Within DFT-PBEsol, Ba₂AuP in #225 ((111) in-plane biaxial strain of +1.5%) (remark: without LO-TO splitting) is found to have a highest zone-center phonon of 153 cm-1.